| Crystal | Symmetry | Case | Theory | Remark | Result | measured |
|---|---|---|---|---|---|---|
| hexagonal CdTe | - | (101̄0) slab, 4.0 Å thick film | MS2 | doubtful: it includes the strain energy of another functional's geometry | surface formation energy 0.22 J m-2 | - |
| H₂MnO₂ | - | neutral Mn-site vacancy in a sheet, supercell of 35 atoms | HSE06 hybrid DFT | not the ground state | electron affinity (EA) 2.11 eV | - |
| hexagonal CsMgCl₃ | P6₃/mmc | neutral Mg-site vacancy, 30-site supercell, all Δμ = 0 relative to the elemental phases | SevenNet-l3i5 (machine-learned potential) | - | defect formation enthalpy ΔHf 6.43 eV | - |
| NbWS₄ | Pmmn | neutral Nb-site vacancy, supercell of 24 atoms | PBE+D3(BJ) | - | average displacement of first-nearest-neighbor atoms away from the defect site 0.027 Å; maximum host-atom displacement Δr_max 0.086 Å | - |
| Y2NP | R-3m | Ba substituting for Y, 1 in 14 | GGA-PBEsol | - | near-Fermi-level density of states (DOS, window half-width ≈ 0.4 eV) 0.198 states/eV per atom | - |
| Cr | Im-3m | (111) surface, 5.7 Å film | r2SCAN+rVV10 | doubtful | surface formation energy 4.17 J m-2 | Cr (Im-3m): mean surface energy = 2.3 J/m² (solid-vapor, at the melting point) |
| wurtzite InN | - | (101̄0) slab, 12.4 Å thick film | HSE06 hybrid DFT | - | ionization potential (IP) 5.71 eV | - |
| Rb₅H₄Cl | I4/mmm | - | HSE06@PBE | - | computed band gap Eg 3.78 eV | - |